Simulation summary

At the HSE level, substitutional Al on the Si site (AlSi) in zincblende carborundum (lowest-energy structure taken separately for each charge) (remark: not checked against measurements) shows a lowest principal value of the elastic dipole (positive if it expands the crystal) (charge 0) of 0.8 eV, a middle principal value of the elastic dipole (positive if it expands the crystal) (charge 0) of 7.7 eV and a highest principal value of the elastic dipole (positive if it expands the crystal) (charge 0) of 7.7 eV. At the DD-r2SCAN level, substitutional Os on the Hf site (OsHf) in monoclinic hafnium dioxide (lowest-energy structure taken separately for each charge) (remark: the supercell may bias an open shell's anisotropy; not checked against measurements) shows a lowest principal value of the elastic dipole (positive if it expands the crystal) (charge -1, Fermi level at the valence band top) of -4.9 eV, a middle principal value of the elastic dipole (positive if it expands the crystal) (charge -1, Fermi level at the valence band top) of 1.8 eV and a highest principal value of the elastic dipole (positive if it expands the crystal) (charge -1, Fermi level at the valence band top) of 5.5 eV.